First-principles data

Formula; Space group; System; Theory; Remark; Result
Cd4S3Te; P-43m, #215; -; PBEsol+D3(BJ); doubtful: it includes the strain energy of another functional's geometry; energy of mixing from CdS and CdTe in the F-43m structure 29.53 meV/atom
MgGeP2; I-42d; (110) surface, 4.1 Å film; HSE06@PBE; -; electron affinity 4.03 eV